{"formula": "alpha-LiSiNO", "case": "Li_i^0, 32-atom cell, from the pure elements", "xc": "MACE-MPA-0 (machine-learned potential)", "formation energy [eV]": 0.3}
{"formula": "Al2 As2 Ga1 P1", "sg": "P3m1, no. 156", "case": "V_Ga^0, 24-atom cell, from the pure elements", "xc": "PBE+D3(BJ)", "remark": "doubtful: it includes the strain energy of another functional's geometry", "formation energy [eV]": 3.5}
{"formula": "Al1 P1", "sg": "Pa-3, no. 205", "case": "V_Al^0, 32-atom cell, Al-rich", "xc": "PET-OMat-S+D3(BJ) (machine-learned potential)", "formation energy [eV]": 3.5}
{"formula": "In3GaAl2Sb6", "sg": "P3m1", "case": "neutral In vacancy (site 1 of 3), 36-atom cell, from the pure elements", "xc": "PBEsol", "remark": "doubtful", "formation energy [eV]": 1.8}
{"formula": "Al1 Ga1 In2 O6", "sg": "P-6m2, no. 187", "case": "Al_In^0, 30-atom cell, from the pure elements", "xc": "MACE-MPA-0+D3(BJ) (machine-learned potential)", "formation energy [eV]": -2.8}
{"formula": "Ir1 O8 Rh3", "sg": "C2/m, no. 12", "case": "V_O^0 (site 3 of 3), 24-atom cell, from the pure elements", "xc": "optB88-vdW", "remark": "doubtful: it includes the strain energy of another functional's geometry", "formation energy [eV]": 3.0}
{"formula": "Mo1 Se7 Te1 W3", "sg": "P3m1, no. 156", "case": "Te_i^0, 36-atom cell, from the pure elements", "xc": "revTPSS", "remark": "doubtful: it includes the strain energy of another functional's geometry", "formation energy [eV]": 2.3}
{"formula": "Bi2InSbTe6", "case": "neutral Te vacancy (site 5 of 6) in a sheet, 20-atom cell, from the pure elements", "xc": "PBEsol", "formation energy [eV]": 1.0}
{"formula": "In4 Te3", "sg": "R-3m, no. 166", "case": "V_Te^0 (site 2 of 2), 28-atom cell, Te-rich", "xc": "PET-MAD-S 1.6 (machine-learned potential)", "formation energy [eV]": 1.7}
{"formula": "Al5PAs3Sb", "sg": "R3m", "case": "neutral Sb-on-Al antisite (site 5 of 5), 70-atom cell, from the pure elements", "xc": "PBE", "remark": "doubtful: it includes the strain energy of another functional's geometry", "formation energy [eV]": 2.6}
{"formula": "RuIrO4", "sg": "P-421m", "case": "neutral O vacancy (next to 2 Ir and 1 Ru), 24-atom cell, from the pure elements", "xc": "SevenNet-l3i5 (machine-learned potential)", "formation energy [eV]": 3.5}
{"formula": "Al4 Ge1 S10 Si1", "sg": "Pmn21, no. 31", "case": "S_i^0, 32-atom cell, from the pure elements", "xc": "r²SCAN", "remark": "doubtful: it includes the strain energy of another functional's geometry", "formation energy [eV]": 0.4}
{"formula": "orthorhombic PdSe2", "sg": "Pbca, no. 61", "case": "V_Se^0, 24-atom cell, Se-rich", "xc": "PET-MAD-S 1.6 (machine-learned potential)", "remark": "doubtful: it includes the strain energy of another functional's geometry", "formation energy [eV]": 1.4}
{"formula": "B1 PbSe", "case": "V_Pb^0, 32-atom cell, Pb-rich", "xc": "PBE", "formation energy [eV]": 2.5}
{"formula": "S4 Ti1 V1", "sg": "P-3m1, no. 164", "case": "Vac_V^0, under -2.4% of biaxial strain in the (0001) plane, 24-atom cell, from the pure elements", "xc": "LDA", "remark": "doubtful: it includes the strain energy of another functional's geometry", "formation energy [eV]": 5.0}
{"formula": "Ge2 O8 Si1 Sn1", "sg": "Cmm2, no. 35", "case": "Sn_Ge^0 (site 1 of 2), 24-atom cell, from the pure elements", "xc": "MACE-MPA-0 (machine-learned potential)", "formation energy [eV]": 0.4}